UV2 (Fd-3m) was studied in r2SCAN+SOC, where its N(E) within ~0.2 eV of EF equals 1.778 states/eV per atom.
Within optB88-vdW, β-O (P = 1 GPa) is found to have a volume per atom of 13.3 Å³ per atom.
Within DFT-PBEsol, ZnPbO3 (R32) (R32 order with 71% unlike pairs) is found to have a N(E) within ~0.4 eV of EF of 0.417 states/eV per atom and a ΔE relative to the R3c configuration of 29.50 meV atom⁻¹.
Within BEEF-vdW, Fe4Co6NiPd5 (P-1) is found to have a N(E) within ~0.4 eV of EF of 1.051 states/eV per atom, a spin polarisation in the vicinity of the Fermi level of -69.48 % and a maximum site-projected spin moment of 2.688 μ_B.
Within PET-OMat-S (machine-learned potential), LaFeAl4 (Pmma) is found to have an isotropic shear modulus μ (Hill approximation) of 56.45 GPa, an E_VRH of 138.2 GPa, a Poisson's ratio (Voigt–Reuss–Hill average) of 0.225, an isotropic aggregate VP of 5.907 km s⁻¹, a polycrystalline shear wave velocity of 3.521 km s⁻¹ and a Debye temperature from elastic constants of 439.6 K.
Zr2Sn (P63/mmc) was studied in DFT-HSE06 (remark: doubtful: it includes the strain energy of another functional's geometry), where its enthalpy of formation equals -0.55 eV/atom.
Within DFT-PBEsol, Zn2SnPbAs2Sb2 (P1) is found to have a N(E) within ~0.4 eV of EF of 0.185 states/eV per atom and a ΔE relative to the C2 configuration of 11.42 meV atom⁻¹.
FeGaO4 (I41md) (ε_biax = -1.6% in the (001) plane) was studied in DFT-r2SCAN, where its maximum site-projected spin moment equals 2.285 μ_B and its mean in-plane stress (negative in compression) equals -6.343 GPa.
Within PBEsol+DMFT, Mn3P (Cmcm) (uniaxial strain ∥ [010]: -2.4%) is found to have a max. long-lived d moment (PM state) of 1.714 μ_B, a largest instantaneous d-shell moment m_inst of 2.532 μ_B and a quasiparticle mass enhancement of 3.438.
NaLiRaSnTe4 (I-4) was studied in M06-2X, where its computed direct band gap equals 4.037 eV and its median of the optical transition energies equals 7.723 eV.
Within evGW@r2SCAN, Ga2SeS (Cm) (remark: doubtful: the step to a band edge, which was taken from another method's bands, may not hold here) is found to have a computed band gap of 2.56 eV.
Within HSE06+D3, C4O2Se4 (P21/c) (P = 3 GPa) is found to have a mass per unit volume of 3.939 g/cm^3, a ⟨dNN⟩ of 1.497 angstrom, a shortest O nearest-neighbour distance of 1.205 angstrom, a d_max from O to its first coordination shell of 1.205 angstrom and a ΔV/V of -18.31 %.
Within DFT-HSE06, In2GaBNP3 (P1) (-1% biaxial strain in the (010) plane) is found to have a computed band gap of 0.76 eV.
Within DFT-r2SCAN, ThPb (R-3m) is found to have an energy difference ΔE with respect to the P4/mmm phase of 121.1 meV atom⁻¹.
Zr4HfTaMo2C8 (C2/m) was studied in DFT-r2SCAN, where its a-axis lattice constant equals 11.19 angstrom, its cell length b equals 6.455 angstrom, its length of lattice vector c equals 6.471 angstrom, its mass per unit volume equals 8.802 g/cm^3, its ⟨dNN⟩ equals 2.260 angstrom and its lattice angle β of the conventional cell equals 125.2 °.
Within DFT-PBEsol, Hg3CdS2Se2 (Cmm2) is found to have an incompressibility of 56 GPa.